DFT results

Ba3CaFeRuO9 (space group P3m1) by vdW-DF-cx+U (remark: doubtful: it includes the strain energy of another functional's geometry) → excess enthalpy over a mechanical mixture of P-3m1 Ba3CaRu2O9 and P-3m1 Ba3CaFe2O9 8.582 meV per atom